DFT results

Mo4S7Se (space group P3m1), neutral S vacancy (site 5 of 7), 36-atom cell
functional: r2SCAN+D3(BJ)
average outward displacement of the defect's nearest neighbors: -0.007 Å
largest displacement of a host atom: 0.080 Å

neptunium trihydride (NpH3) (space group P-3m1)
functional: PBEsol
near-Fermi-level density of states (DOS, window half-width ≈ 0.4 eV): 1.084 states/eV per atom
largest on-site spin moment: 2.737 μB